Relaxed structures from a DFT study of a Si dangling bond (backed by three N) near the interface of Si3N4 on the polar faces of Al0.25Ga0.75N

They can include metastable forms and reference structures, such as a clean host or a free molecule. Learned potentials proposed many of the starting structures, and made any amorphous part.

A reaction's end (Al20Ga55H24N147Si50), relaxed in r2SCAN:
296
Lattice="11.4786 0 0 -0.4415 11.4701 0 -0.3003 -0.2072 23.7841" pbc="T T T"
H 7.296 10.316 0.016
N 10.202 1.2 0.483
N 0.06 6.63 0.555
N 9.187 4.408 0.699
N 6.998 1.984 0.788
N 3.845 2.715 0.834
N 0.76 3.521 0.843
N 6.089 5.027 0.783
N 2.134 8.899 0.838
N 10.569 9.68 0.822
N 4.315 11.078 0.766
N 1.643 0.417 0.947
N 8.309 7.369 0.923
N 5.251 8.042 0.91
N 3.11 5.806 0.951
N 7.475 10.425 1.005
Ga 8.75 2.498 1.246
Ga 10.149 7.856 1.329
Al 9.256 10.966 1.312
Ga 6.543 0.277 1.416
Ga 3.37 0.89 1.428
Al 0.411 1.679 1.355
Ga 5.695 3.186 1.405
Ga 10.965 4.874 1.406
Ga 7.841 5.571 1.449
Ga 1.802 7.052 1.379
Al 0.845 10.187 1.405
Ga 2.588 4.096 1.455
Al 4.769 6.273 1.456
Ga 6.994 8.636 1.538
Ga 3.91 9.334 1.488
N 9.232 10.939 3.232
N 0.362 1.756 3.271
N 8.794 2.516 3.256
N 10.971 4.846 3.318
N 10.107 7.843 3.292
N 0.865 10.076 3.319
N 6.531 0.208 3.367
N 3.496 0.955 3.378
N 5.666 3.322 3.361
N 2.581 4.057 3.404
N 7.828 5.548 3.372
N 4.828 6.332 3.376
N 1.742 7.114 3.375
N 6.952 8.615 3.449
N 3.901 9.323 3.416
Ga 1.688 0.445 3.91
Ga 10.101 1.242 3.939
Ga 7.002 2.013 3.928
Al 3.046 5.83 3.923
Ga 10.551 9.65 3.925
Ga 3.906 2.753 3.984
Ga 0.809 3.518 3.965
Ga 9.206 4.288 3.95
Al 6.091 5.059 3.974
Ga -0.028 6.612 3.99
Ga 8.335 7.345 3.973
Al 5.22 8.082 4.011
Al 2.141 8.859 3.992
Ga 7.459 10.436 3.964
Ga 4.348 11.145 4.028
N 2.999 5.846 5.849
N 1.694 0.462 5.887
N 10.097 1.23 5.894
N 6.989 1.96 5.901
N 3.896 2.753 5.928
N 0.775 3.546 5.921
N 9.253 4.303 5.902
N 6.107 5.046 5.86
N -0.03 6.562 5.942
N 8.336 7.363 5.911
N 5.192 8.133 5.891
N 2.165 8.856 5.895
N 10.537 9.655 5.879
N 7.423 10.458 5.918
N 4.37 11.132 5.982
Al 6.548 0.216 6.526
Ga 8.762 2.502 6.509
Ga 5.67 3.262 6.529
Ga 2.57 4.054 6.518
Al 10.982 4.805 6.518
Ga 7.874 5.561 6.494
Ga 4.774 6.324 6.514
Al 1.722 7.1 6.487
Ga 10.113 7.877 6.527
Ga 6.977 8.647 6.499
Al 3.893 9.369 6.519
Ga 0.832 10.148 6.544
Ga 9.211 10.918 6.537
Ga 3.453 0.966 6.556
Ga 0.386 1.739 6.552
N 6.534 0.22 8.432
N 10.988 4.796 8.416
N 7.824 5.558 8.432
N 1.725 7.102 8.377
N 6.942 8.629 8.445
N 3.919 9.333 8.41
N 3.418 1.005 8.52
N 0.414 1.701 8.525
N 8.755 2.507 8.453
N 5.628 3.289 8.489
N 2.608 4.012 8.48
N 4.825 6.321 8.474
N 10.103 7.916 8.47
N 0.845 10.195 8.52
N 9.209 10.918 8.491
Ga 9.196 4.317 9.026
Al 6.103 5.038 9.045
Ga -0.04 6.61 9.018
Ga 8.312 7.365 9.01
Al 5.218 8.096 9.025
Ga 10.084 1.239 9.104
Ga 6.977 2.003 9.085
Al 3.894 2.76 9.093
Ga 0.837 3.519 9.12
Ga 3.018 5.821 9.083
Ga 2.152 8.862 9.111
Ga 7.424 10.411 9.077
Ga 4.304 11.139 9.056
Al 1.715 0.457 9.165
Ga 10.557 9.697 9.184
N 6.121 5.01 10.941
N -0.02 6.652 10.941
N 8.338 7.388 10.921
N 5.204 8.095 10.913
N 3.894 2.769 10.993
N 9.189 4.32 10.953
N 2.958 5.849 11.031
N 7.423 10.416 11.041
N 4.253 11.055 10.997
N 1.682 0.46 11.094
N 10.059 1.301 11.05
N 7.031 1.989 11.058
N 0.808 3.497 11.118
N 2.175 8.813 11.082
N 10.553 9.761 11.205
Ga 10.968 4.876 11.508
Ga 6.456 0.174 11.575
Al 0.343 1.711 11.646
Al 8.776 2.585 11.573
Ga 5.66 3.237 11.618
Ga 7.852 5.629 11.577
Ga 4.775 6.283 11.55
Ga 10.094 7.907 11.595
Ga 6.975 8.602 11.559
Al 3.923 9.276 11.605
Ga 3.472 0.975 11.7
Al 1.663 7.077 11.676
Ga 9.123 11.029 11.746
Ga 2.589 4.061 11.758
Ga 0.936 10.122 11.868
H 0.213 1.51 13.222
H 3.741 1.143 13.286
N 6.065 0.012 13.401
N 8.927 2.951 13.385
N 10.802 5.212 13.436
N 6.968 8.281 13.446
N 8.073 5.773 13.498
N 4.99 6.119 13.453
N 1.384 7.16 13.549
N 9.985 7.825 13.488
N 2.913 4.284 13.632
N 4.052 8.703 13.56
N 5.541 3.155 13.712
N 8.997 -0.001 13.796
N 1.555 9.837 13.816
H 6.513 3.404 13.93
H -0.016 4.539 13.86
Si 9.168 4.572 13.896
Si 8.39 7.425 14.002
Si 5.48 7.626 14.048
H 4.254 9.638 13.953
Si -0.223 6.854 14.12
Si 4.508 4.662 14.18
H 0.421 2.627 14.281
Si 2.373 8.353 14.314
Si 5.557 1.344 14.422
H 9.287 10.967 14.352
Si 6.923 11.2 14.467
Si 8.816 1.715 14.551
N 0.529 3.372 14.984
N 7.227 1.404 15.116
Si 2.136 3.901 15.095
Si 0.859 10.593 15.112
N 1.482 0.795 15.369
N 10.635 10.637 15.549
N 9.266 4.381 15.577
N 3.311 2.717 15.669
N 8.453 7.871 15.705
N 4.632 0.471 15.766
N 10.06 1.838 15.764
N 5.698 7.642 15.772
N 6.543 10.192 15.757
N 4.622 4.823 15.914
N -0.424 6.796 15.877
Si 10.621 3.44 16.029
N 2.794 8.049 15.997
Si -0.139 0.801 16.138
Si 2.981 1.158 16.13
H 9.366 5.266 16.062
N 1.898 5.253 16.224
Si 7.039 8.633 16.287
H 7.809 4.582 16.586
H 6.469 5.571 16.552
Si 4.355 7.926 16.744
Si 4.449 3.318 16.802
Si 9.772 7.606 16.778
N 1.268 10.021 16.751
Si 5.254 10.873 16.783
H 6.375 2.067 16.902
Si 3.377 5.392 17.045
Si 0.466 5.758 17.014
N 7.097 5.05 17.168
Si -0.379 10.208 17.173
N 4.233 9.573 17.377
N 11.055 4.202 17.475
Si 2.494 9.162 17.454
N 5.664 2.403 17.56
H 6.546 4.281 17.562
N 2.58 1.343 17.784
N 10.286 8.931 17.817
N -0.153 0.337 17.865
N 4.001 6.692 17.931
N 6.838 0.147 18.029
N 3.444 3.993 18.032
N 9.326 6.461 17.966
N 7.151 8.855 17.977
H 2.05 0.595 18.206
H 6.45 6.755 18.329
N 0.57 6.759 18.437
Si 7.825 5.976 18.659
Si 2.661 2.715 18.801
Si 7.369 10.391 18.756
Si 10.058 3.894 18.934
Si 5.89 1.291 19.012
N 9.648 2.217 18.999
H 8.643 2.186 19.124
Si 10.524 6.52 19.232
N 2.099 8.844 19.185
Si 10.369 0.692 19.294
N 8.392 4.453 19.312
N 8.982 10.697 19.391
Si 6.548 8.021 19.469
Si 10.109 9.31 19.526
Si 4.268 6.298 19.662
N 4.995 -0.071 19.811
N 1.311 3.02 19.845
Si 1.584 7.267 19.791
N 3.853 2.285 19.944
N 10.947 4.992 19.934
N 5.428 4.908 19.995
N 2.554 5.861 20.113
N 4.912 7.917 20.086
N 6.424 2.494 20.222
N 7.557 6.85 20.212
N 9.927 7.787 20.202
N 6.657 9.703 20.166
N 2.156 0.321 20.369
Si 7.134 4.066 20.363
Si 1.733 10.06 20.44
Si 1.133 4.659 20.472
N -0.013 9.902 20.459
Si 4.906 3.378 20.598
Si 4.834 9.696 20.644
Si 3.793 0.728 20.652
Si 1.137 1.588 20.929
N 11.002 0.927 21.026
H -0.368 10.711 20.986
N 0.725 7.374 21.436
Si 8.727 7.391 21.367
H 0.178 8.235 21.399
N 3.161 9.871 21.52
Si 7.286 10.081 21.758
N 8.372 0.293 22.007
N 7.347 4.32 22.09
N 0.794 4.826 22.19
N 9.577 6.031 22.25
N 8.274 8.785 22.219
N 4.09 0.94 22.329
N 4.513 3.647 22.257
N 5.554 10.134 22.26
H 7.566 0.827 22.352
Si 9.813 1.255 22.385
N 1.682 2.292 22.409
N 10.116 3.038 22.39
H 5.462 6.135 22.398
Si -0.14 6.24 22.515
Si 8.974 4.414 22.71
Si 5.759 4.751 22.818
Si 4.071 10.816 22.795
Si 3.436 2.408 22.898
Si 0.381 3.35 22.902
H 1.908 8.667 23.6
H 10.19 9.445 23.582
H 7.952 7.322 23.696
H 4.981 7.892 23.673

A reaction's end (Al20Ga55H24N147Si50), relaxed in r2SCAN:
296
Lattice="11.4786 0 0 -0.4415 11.4701 0 -0.3003 -0.2072 23.7841" pbc="T T T"
H 7.291 10.324 0.022
N 10.197 1.208 0.49
N 0.055 6.638 0.561
N 9.182 4.415 0.705
N 6.993 1.991 0.795
N 3.84 2.722 0.84
N 0.755 3.529 0.849
N 6.083 5.035 0.789
N 2.129 8.907 0.844
N 10.564 9.687 0.828
N 4.31 11.085 0.772
N 8.304 7.376 0.929
N 5.246 8.049 0.916
N 1.638 0.425 0.954
N 3.105 5.813 0.957
N 7.47 10.432 1.011
Ga 8.745 2.505 1.252
Ga 10.143 7.863 1.335
Al 9.251 10.973 1.318
Ga 6.538 0.284 1.422
Ga 3.365 0.898 1.434
Al 0.406 1.686 1.361
Ga 5.69 3.194 1.411
Ga 10.96 4.882 1.413
Ga 1.797 7.059 1.385
Al 0.84 10.194 1.412
Ga 2.583 4.103 1.461
Ga 7.836 5.578 1.456
Al 4.764 6.28 1.462
Ga 6.989 8.643 1.544
Ga 3.905 9.341 1.494
N 9.227 10.946 3.239
N 0.357 1.764 3.278
N 8.789 2.524 3.262
N 10.966 4.854 3.324
N 10.102 7.85 3.298
N 0.86 10.084 3.325
N 6.526 0.215 3.374
N 3.491 0.963 3.385
N 5.661 3.33 3.368
N 2.576 4.064 3.411
N 7.823 5.556 3.379
N 4.823 6.339 3.382
N 1.736 7.122 3.382
N 3.896 9.33 3.422
N 6.947 8.623 3.455
Ga 1.683 0.453 3.917
Ga 10.096 1.25 3.946
Ga 6.997 2.021 3.935
Al 3.041 5.838 3.929
Ga 10.546 9.658 3.931
Ga 3.901 2.761 3.991
Ga 0.804 3.526 3.971
Ga 9.201 4.295 3.956
Al 6.085 5.066 3.98
Ga -0.033 6.619 3.996
Ga 8.33 7.353 3.979
Al 5.215 8.089 4.017
Al 2.136 8.866 3.998
Ga 7.454 10.444 3.97
Ga 4.343 11.153 4.034
N 1.689 0.47 5.893
N 10.092 1.238 5.9
N 6.984 1.968 5.908
N 3.891 2.76 5.934
N 0.77 3.554 5.927
N 9.248 4.311 5.908
N 6.102 5.053 5.866
N 2.994 5.854 5.855
N -0.035 6.569 5.949
N 8.331 7.371 5.918
N 5.187 8.141 5.897
N 2.16 8.864 5.901
N 10.532 9.662 5.885
N 7.418 10.466 5.925
N 4.365 11.139 5.988
Al 6.543 0.223 6.532
Ga 8.757 2.51 6.515
Ga 5.665 3.269 6.535
Ga 2.565 4.062 6.524
Al 10.978 4.813 6.525
Ga 7.869 5.568 6.501
Ga 4.769 6.331 6.52
Al 1.717 7.107 6.493
Ga 10.108 7.885 6.533
Ga 6.972 8.654 6.506
Al 3.888 9.377 6.525
Ga 9.206 10.926 6.544
Ga 3.448 0.973 6.562
Ga 0.381 1.746 6.559
Ga 0.827 10.156 6.551
N 6.529 0.227 8.438
N 10.983 4.803 8.422
N 7.819 5.566 8.438
N 1.72 7.11 8.383
N 3.914 9.341 8.416
N 3.413 1.013 8.526
N 0.409 1.709 8.532
N 8.75 2.515 8.459
N 5.623 3.296 8.495
N 2.603 4.019 8.486
N 4.82 6.328 8.48
N 10.098 7.923 8.476
N 6.937 8.637 8.451
N 0.84 10.203 8.527
N 9.204 10.926 8.497
Ga 9.191 4.324 9.032
Ga -0.045 6.617 9.024
Ga 8.307 7.372 9.017
Al 5.213 8.103 9.031
Ga 10.079 1.247 9.11
Ga 6.972 2.01 9.091
Al 3.889 2.768 9.099
Ga 0.832 3.526 9.126
Al 6.098 5.046 9.052
Ga 3.013 5.828 9.089
Ga 2.147 8.87 9.117
Ga 7.419 10.419 9.084
Ga 4.3 11.146 9.062
Al 1.71 0.465 9.171
Ga 10.552 9.705 9.19
N 6.116 5.018 10.947
N -0.025 6.66 10.947
N 8.332 7.395 10.927
N 5.199 8.102 10.919
N 3.889 2.776 10.999
N 9.184 4.328 10.959
N 2.953 5.856 11.038
N 7.417 10.423 11.047
N 4.248 11.063 11.003
N 1.678 0.467 11.1
N 10.054 1.309 11.057
N 7.026 1.996 11.064
N 0.803 3.504 11.125
N 2.17 8.82 11.088
N 10.548 9.769 11.211
Ga 10.963 4.884 11.514
Ga 6.451 0.182 11.582
Al 8.771 2.592 11.579
Ga 5.655 3.245 11.624
Ga 7.847 5.636 11.584
Ga 4.771 6.29 11.556
Ga 10.089 7.914 11.602
Ga 6.971 8.609 11.566
Al 3.918 9.283 11.612
Ga 3.467 0.982 11.707
Al 0.338 1.718 11.652
Al 1.658 7.085 11.682
Ga 2.584 4.068 11.765
Ga 9.118 11.036 11.752
Ga 0.931 10.13 11.874
H 0.208 1.516 13.228
H 3.737 1.15 13.293
N 6.06 0.02 13.408
N 8.922 2.958 13.391
N 10.797 5.22 13.442
N 8.068 5.78 13.504
N 4.986 6.126 13.46
N 9.98 7.833 13.495
N 6.963 8.289 13.453
N 2.908 4.291 13.639
N 1.379 7.167 13.555
N 4.047 8.711 13.567
N 5.536 3.163 13.718
N 8.992 0.007 13.803
N 1.55 9.844 13.822
H 6.508 3.412 13.936
H -0.021 4.546 13.866
Si 9.163 4.58 13.902
Si 8.385 7.433 14.008
H 4.249 9.646 13.959
Si -0.228 6.862 14.127
Si 5.475 7.633 14.055
Si 4.503 4.669 14.187
H 0.417 2.635 14.287
Si 2.368 8.361 14.32
Si 5.552 1.352 14.428
H 9.282 10.975 14.359
Si 6.918 11.207 14.473
Si 8.811 1.722 14.557
N 0.524 3.379 14.99
N 7.222 1.412 15.122
Si 2.131 3.908 15.102
Si 0.854 10.601 15.118
N 1.477 0.803 15.375
N 9.262 4.389 15.583
N 10.63 10.645 15.555
N 3.306 2.724 15.676
N 8.448 7.879 15.711
N 4.627 0.478 15.773
N 10.055 1.845 15.77
N 5.693 7.65 15.778
N 6.538 10.2 15.763
N 4.618 4.83 15.92
N -0.429 6.803 15.883
Si 10.617 3.447 16.035
N 2.789 8.057 16.003
Si -0.144 0.809 16.144
Si 2.976 1.165 16.137
H 9.363 5.274 16.067
N 1.893 5.26 16.23
Si 7.034 8.641 16.293
H 7.807 4.594 16.589
H 6.459 5.572 16.561
Si 4.444 3.325 16.809
Si 9.767 7.614 16.784
Si 4.35 7.934 16.751
N 1.262 10.029 16.757
Si 5.249 10.88 16.789
H 6.369 2.074 16.908
Si 0.461 5.765 17.02
Si 3.372 5.4 17.052
N 7.092 5.054 17.174
Si -0.385 10.215 17.179
N 4.228 9.581 17.383
N 11.05 4.209 17.482
Si 2.489 9.169 17.46
N 5.659 2.41 17.567
H 6.549 4.279 17.567
N 2.575 1.35 17.79
N 10.281 8.938 17.823
N -0.158 0.345 17.872
N 3.996 6.7 17.937
N 6.833 0.154 18.036
N 3.439 4.001 18.038
N 9.32 6.469 17.972
N 7.146 8.863 17.983
H 2.045 0.603 18.212
H 6.447 6.762 18.334
N 0.564 6.766 18.443
Si 7.819 5.983 18.664
Si 2.656 2.723 18.807
Si 7.364 10.398 18.763
Si 10.052 3.901 18.94
Si 5.885 1.298 19.019
N 9.643 2.224 19.005
H 8.637 2.192 19.129
Si 10.518 6.527 19.238
N 2.093 8.851 19.192
Si 10.364 0.7 19.3
N 8.386 4.46 19.318
N 8.977 10.705 19.398
Si 6.543 8.028 19.475
Si 10.103 9.318 19.532
Si 4.263 6.306 19.668
N 4.99 -0.064 19.817
Si 1.578 7.275 19.798
N 1.305 3.028 19.851
N 10.942 5 19.94
N 3.847 2.293 19.951
N 5.423 4.916 20.002
N 2.549 5.868 20.119
N 4.907 7.925 20.092
N 6.418 2.502 20.229
N 7.551 6.857 20.218
N 9.922 7.794 20.208
N 6.652 9.711 20.173
N 2.151 0.328 20.375
Si 7.129 4.074 20.37
Si 1.728 10.067 20.446
Si 1.127 4.666 20.478
N -0.019 9.909 20.465
Si 4.9 3.385 20.605
Si 3.787 0.736 20.659
Si 4.829 9.703 20.651
Si 1.132 1.595 20.935
N 10.997 0.934 21.033
H -0.373 10.718 20.992
N 0.72 7.382 21.442
Si 8.722 7.398 21.373
H 0.173 8.242 21.405
N 3.156 9.879 21.526
Si 7.281 10.088 21.764
N 8.367 0.301 22.013
N 7.342 4.327 22.096
N 0.788 4.834 22.196
N 8.269 8.792 22.225
N 4.085 0.947 22.335
N 4.507 3.654 22.264
N 9.571 6.038 22.256
N 5.549 10.142 22.266
H 7.561 0.835 22.357
Si 9.808 1.262 22.391
N 1.677 2.299 22.415
N 10.11 3.046 22.396
H 5.457 6.142 22.404
Si -0.145 6.248 22.521
Si 8.969 4.422 22.716
Si 5.754 4.758 22.824
Si 4.066 10.824 22.801
Si 3.431 2.415 22.904
Si 0.376 3.357 22.908
H 1.902 8.674 23.606
H 10.185 9.452 23.588
H 7.947 7.33 23.703
H 4.975 7.899 23.679

A reaction's end (Al20Ga55H24N147Si50), relaxed in r2SCAN:
296
Lattice="11.4786 0 0 -0.4415 11.4701 0 -0.3003 -0.2072 23.7841" pbc="T T T"
H 7.296 10.279 0.025
N 10.184 1.194 0.46
N 0.054 6.636 0.568
N 9.166 4.417 0.701
N 6.979 1.997 0.826
N 3.833 2.724 0.812
N 0.744 3.527 0.835
N 6.078 5.037 0.825
N 2.127 8.9 0.845
N 10.564 9.68 0.835
N 4.299 11.08 0.773
N 1.632 0.418 0.947
N 8.297 7.369 0.948
N 5.24 8.049 0.927
N 3.103 5.807 0.954
N 7.462 10.424 1.01
Ga 8.735 2.493 1.235
Al 0.397 1.678 1.338
Ga 10.142 7.86 1.342
Al 9.244 10.965 1.31
Ga 6.53 0.281 1.402
Ga 3.359 0.903 1.413
Ga 5.672 3.192 1.413
Ga 2.579 4.092 1.444
Ga 10.952 4.874 1.408
Ga 1.797 7.054 1.386
Al 0.838 10.188 1.408
Ga 7.828 5.569 1.476
Al 4.758 6.28 1.472
Ga 3.899 9.341 1.5
Ga 6.98 8.64 1.556
N 9.224 10.94 3.233
N 0.352 1.757 3.262
N 8.791 2.518 3.256
N 10.963 4.847 3.32
N 10.099 7.843 3.303
N 0.859 10.076 3.323
N 6.524 0.205 3.366
N 3.489 0.959 3.372
N 5.653 3.325 3.375
N 2.573 4.056 3.4
N 7.823 5.548 3.394
N 4.819 6.334 3.39
N 1.736 7.115 3.383
N 3.894 9.324 3.427
N 6.945 8.614 3.463
Ga 1.683 0.448 3.901
Ga 10.095 1.244 3.937
Ga 6.994 2.013 3.917
Al 3.038 5.827 3.925
Ga 10.545 9.653 3.925
Ga 3.896 2.753 3.986
Ga 0.803 3.517 3.958
Ga 9.201 4.284 3.956
Al 6.081 5.058 3.983
Ga -0.034 6.61 3.993
Ga 8.33 7.345 3.984
Al 5.211 8.083 4.021
Al 2.136 8.86 3.996
Ga 7.451 10.44 3.965
Ga 4.342 11.15 4.025
N 1.693 0.461 5.883
N 10.096 1.228 5.894
N 6.987 1.958 5.901
N 3.892 2.749 5.932
N 0.774 3.543 5.919
N 9.252 4.299 5.909
N 6.104 5.044 5.87
N 2.997 5.842 5.853
N -0.031 6.559 5.947
N 8.334 7.361 5.922
N 5.189 8.131 5.901
N 2.163 8.854 5.899
N 10.535 9.653 5.88
N 7.42 10.456 5.922
N 4.367 11.132 5.983
Al 6.545 0.215 6.524
Ga 0.385 1.735 6.547
Ga 8.759 2.498 6.508
Ga 5.668 3.256 6.528
Ga 2.568 4.05 6.517
Al 10.982 4.8 6.519
Ga 7.872 5.557 6.497
Ga 4.772 6.32 6.517
Al 1.722 7.097 6.486
Ga 10.112 7.876 6.527
Ga 6.975 8.645 6.503
Al 3.891 9.37 6.521
Ga 0.831 10.148 6.54
Ga 9.209 10.916 6.535
Ga 3.45 0.963 6.556
N 6.536 0.214 8.432
N 10.993 4.789 8.418
N 7.827 5.552 8.436
N 1.733 7.098 8.377
N 3.923 9.331 8.413
N 3.421 0.999 8.524
N 0.418 1.694 8.523
N 8.757 2.501 8.457
N 5.631 3.282 8.493
N 2.613 4.006 8.481
N 4.828 6.314 8.479
N 10.105 7.912 8.471
N 6.945 8.624 8.451
N 0.847 10.191 8.518
N 9.211 10.913 8.49
Ga 9.199 4.311 9.023
Al 6.107 5.031 9.047
Ga -0.034 6.607 9.006
Ga 8.315 7.358 9.009
Al 5.22 8.089 9.025
Ga 10.089 1.232 9.1
Ga 6.978 1.994 9.085
Al 3.897 2.754 9.095
Ga 0.845 3.509 9.114
Ga 3.023 5.813 9.083
Ga 2.155 8.861 9.108
Ga 7.427 10.408 9.077
Ga 4.31 11.135 9.06
Al 1.72 0.451 9.164
Ga 10.561 9.695 9.179
N 6.13 4.999 10.947
N -0.006 6.651 10.927
N 8.345 7.375 10.923
N 5.207 8.083 10.915
N 10.068 1.289 11.048
N 3.899 2.762 10.998
N 9.2 4.314 10.956
N 2.969 5.837 11.035
N 7.429 10.407 11.042
N 4.265 11.049 11.004
N 1.692 0.451 11.095
N 7.035 1.976 11.061
N 0.822 3.483 11.114
N 2.183 8.811 11.079
N 10.561 9.755 11.202
Ga 10.992 4.87 11.477
Ga 6.98 8.593 11.549
Ga 6.465 0.162 11.591
Al 0.351 1.7 11.644
Al 8.784 2.571 11.559
Ga 5.665 3.224 11.618
Ga 7.859 5.619 11.581
Ga 4.785 6.271 11.555
Ga 10.107 7.9 11.578
Al 3.931 9.269 11.605
Ga 3.479 0.966 11.705
Al 1.678 7.075 11.662
Ga 9.131 11.017 11.745
Ga 2.597 4.052 11.766
Ga 0.943 10.117 11.872
H 0.227 1.494 13.222
H 3.756 1.133 13.291
N 6.082 -0.014 13.421
N 8.939 2.931 13.368
N 10.855 5.202 13.4
N 6.974 8.261 13.433
N 8.108 5.758 13.517
N 5.012 6.097 13.463
N 1.411 7.156 13.53
N 10.007 7.816 13.474
N 2.923 4.272 13.65
N 4.062 8.693 13.563
N 5.552 3.137 13.721
N 9.01 -0.022 13.803
H 0.032 4.53 13.835
N 1.561 9.833 13.825
H 6.532 3.375 13.913
Si 9.235 4.55 13.85
Si 8.41 7.434 13.981
Si 5.487 7.615 14.046
H 4.272 9.628 13.952
Si -0.19 6.846 14.092
Si 4.516 4.641 14.186
H 0.467 2.601 14.288
Si 2.38 8.35 14.315
Si 5.564 1.319 14.439
H 9.309 10.956 14.358
Si 8.834 1.698 14.54
Si 6.941 11.174 14.491
N 0.566 3.349 14.987
N 7.245 1.391 15.123
Si 2.159 3.884 15.121
Si 0.881 10.598 15.127
N 1.503 0.799 15.393
N 9.379 4.371 15.514
H 7.462 5.456 15.608
N 10.656 10.639 15.558
N 10.075 1.829 15.749
N 3.339 2.719 15.701
N 8.459 7.885 15.685
N 4.63 0.444 15.77
N -0.38 6.81 15.844
N 5.696 7.616 15.771
N 6.556 10.152 15.778
N 4.628 4.813 15.938
Si 10.664 3.415 16.027
H 9.472 5.255 15.992
N 2.78 8.034 15.997
Si -0.127 0.805 16.139
Si 2.994 1.163 16.172
N 1.892 5.229 16.261
Si 7.03 8.591 16.323
H 7.401 4.022 16.364
H 6.097 5.111 16.428
N 7.16 5.004 16.475
Si 9.827 7.658 16.707
Si 4.345 7.909 16.741
N 1.281 10.041 16.773
Si 5.241 10.839 16.784
H 6.385 2.024 16.917
Si 4.474 3.294 16.86
Si 0.445 5.747 17.029
Si 3.373 5.379 17.074
Si -0.366 10.239 17.196
N 4.227 9.544 17.37
N 11.022 4.182 17.494
Si 2.492 9.154 17.466
N 5.673 2.353 17.573
N 2.603 1.379 17.824
N 9.335 6.467 17.827
N 10.293 8.942 17.799
N -0.178 0.376 17.872
N 4.011 6.686 17.935
N 6.817 0.056 18.011
Si 7.867 5.682 17.981
N 7.117 8.731 18.044
N 3.482 4.008 18.07
H 2.102 0.625 18.27
H 6.639 6.442 18.257
N 0.486 6.748 18.456
Si 7.356 10.333 18.749
Si 2.703 2.748 18.869
Si 9.959 3.894 18.938
Si 5.939 1.204 19.029
N 9.508 2.241 19.039
N 8.242 4.578 19.2
Si 10.41 6.502 19.216
N 2.067 8.84 19.186
Si 10.304 0.731 19.289
N 8.959 10.696 19.344
H 8.543 2.252 19.417
Si 10.075 9.321 19.506
Si 6.529 8.06 19.634
Si 4.199 6.292 19.675
N 4.909 -0.149 19.771
N 1.286 3.043 19.832
Si 1.511 7.281 19.789
N 10.836 4.989 19.946
N 3.866 2.362 20.037
N 5.412 4.981 20.056
N 2.484 5.878 20.094
N 9.772 7.79 20.137
N 4.864 7.917 20.081
N 6.654 9.719 20.2
N 6.501 2.221 20.252
N 2.146 0.336 20.367
N -0.047 9.898 20.447
Si 1.713 10.073 20.447
Si 1.066 4.665 20.455
Si 7.119 5.174 20.451
Si 3.795 0.77 20.632
Si 5.204 3.258 20.601
N 7.368 6.879 20.567
Si 4.756 9.707 20.65
Si 1.119 1.604 20.919
N 10.974 0.955 21.008
H -0.411 10.71 20.967
N 0.646 7.394 21.414
H 0.119 8.268 21.391
Si 8.719 7.498 21.469
H 7.567 1.031 21.633
N 3.107 9.826 21.555
Si 7.261 10.18 21.788
N 8.322 0.384 21.936
N 7.326 4.531 22.079
N 0.751 4.848 22.175
N 4.053 0.912 22.324
N 4.654 3.565 22.267
N 9.562 6.099 22.284
N 8.344 8.95 22.253
N 5.514 10.132 22.254
Si 9.767 1.291 22.368
N 1.672 2.316 22.396
N 10.082 3.072 22.388
H 5.306 6.138 22.486
Si -0.158 6.266 22.528
Si 8.949 4.46 22.719
Si 4.029 10.805 22.8
Si 3.467 2.418 22.86
Si 0.365 3.363 22.893
Si 5.723 4.769 22.864
H 1.91 8.676 23.607
H 10.166 9.452 23.595
H 7.925 7.277 23.722
H 4.966 7.896 23.689
